Computed values

crystal; space group; system; method; result; experimental value
Fe3GaB4; Pmmm; -; DFT (r2SCAN); net moment 0.68 μB per atom; -
HfNi12Zn3; Im-3m; -; DFT (r2SCAN); "density 9.81 g/cm³; energy above competing phases 24 meV/atom; cohesive energy 4.36 eV/atom; states at Fermi level 0.54 per eV per atom"; -
Ni8PdPt3Ir4O32; P2; (10-1) surface; DFT (r2SCAN); surface energy 1.52 J/m²; -
Hf8Ti8C7N8; R-3m; dilute Cu solute; DFT-PBEsol; "heat of solution of Cu 2.23 eV; heat of solution of Cu at saturation 2.23 eV; change of volume by one atom of Cu 9.6 Å³; excess of the heat at saturation over that from the element 0.00 eV"; -
NaBa31Ti7PN32; P1; -; r2SCANh; calculated band gap 1.92 eV; -
copper disulfide(511); Pa-3; -; DFT (r2SCAN); surface energy 0.43 J/m²; -
silicon carbide; P-3m1; -; DFT (r2SCAN); "shear modulus 192 GPa; Young's modulus 448 GPa"; "SiC (phase not stated): shear modulus 169 GPa (296 K, listed among synthetic fibers); SiC (α (mainly 6H), P63mc): Young's modulus 410 GPa (ceramic, 99.3% dense, sintered with 3700 ppm B, minor graphite)"
Mo6TlB6(001); P-4m2; -; the study of adsorption in HSE06 (starting from r2SCAN's structures); adsorption energy of O by HSE06 0.73 eV; -